Simulation summary

GGA-PBEsol run on α-cristobalite SiO2(101) with 4.9 single silanols per nm², band of the symmetric N-H stretch of weakly hydrogen-bonded NH2 bonded to N (mixed with the N-H stretch of NH bonded to Mo and N; one mode per cell) at the reacting site after the step O-MoCl4* + N2H4 → O-MoCl3(NHNH2)* + HCl (earlier: MoCl5 binds at O-H and loses Cl as HCl), 1.6 nm² cell (remark: not checked against measurements; the product may have lower forms) finished: infrared intensity (per cell, field normal to the surface) = 34 km/mol